Computed values

[PBEsol] Mg2VBr6 [P-31m, No. 162], zinc atom occupying a magnesium lattice site, 1 in 6: energy of substitution = 2.10 eV
[LDA] Sc3AlN4 [I4/mmm], (100) surface, 11.0 Å film: ionization potential (IP) = 4.00 eV